Compound  Symmetry  Method  Remark  E_form [eV per atom]  expt.
NiCo2S4  Fd-3m  MS2  doubtful: it includes the strain energy of another functional's geometry  -0.57  -
PdPtSbI  P3m1  SevenNet-0 (machine-learned potential)  -  -0.26  -
NaScZn4N4  P2/m  r2SCAN  -  -0.45  -
InGaAl2S6  P-3m1  PBEsol  -  -0.72  -
Si3Ge5  Pm  rev-vdW-DF2  doubtful: it includes the strain energy of another functional's geometry  0.04  -
Pb7S4Se3  R-3m  PET-OMat-S (machine-learned potential)  -  -0.56  -
HgIn5  P-6m2  LDA  doubtful: it includes the strain energy of another functional's geometry  0.03  -
AuCu3Sn4  P2/m  PBE  -  -0.04  -
Ir2NiSi6  I4/mmm  PBE  -  -0.47  -
PtAgCu4  Cm  PBEsol  -  0.01  -
CoPdNi  P3m1  r2SCAN  doubtful: it includes the strain energy of another functional's geometry  0.08  -
Cu2CoSnS4  Fmm2  MACE-MPA-0 (machine-learned potential)  -  -0.31  -
Ta2NbVGe2  P3m1  PBE  -  0.09  -
Mg2Zn2SeTe3  Fmm2  r2SCAN  -  -0.87  -
Ag3Zn3Ga2  P-6m2  PBEsol  -  -0.03  -
Ge3SnS2Te2  P4/mmm  r2SCAN  -  0.01  -
alpha-LiAlO2  R-3m  revPBE  doubtful: it includes the strain energy of another functional's geometry  -2.61  LiAlO2 (γ, P41212): formation enthalpy -1188.7 kJ/mol (298.15 K, solution calorimetry)
InGa3Al2N6  P3m1  PET-OMAD-S (machine-learned potential)  -  -0.74  -
Cs2Sr2Cl3Br3  P-4m2  PBE+D3  doubtful: it includes the strain energy of another functional's geometry  -2.46  -
Ba2LaNbO6  Amm2  MACE-MPA-0 (machine-learned potential)  -  -3.03  -
Rb2AgI3  P-3m1  LDA  doubtful: it includes the strain energy of another functional's geometry  -1.23  -
PdSi  P2_13  PBE  -  -0.36  PdSi (Pnma): formation enthalpy -54 kJ/mol, or -0.28 eV/atom
Fe3ZnC  Pm-3m  PBE+D2  doubtful: it includes the strain energy of another functional's geometry  -0.02  -
WMoSTe3  P3m1  rev-vdW-DF2  -  -0.30  -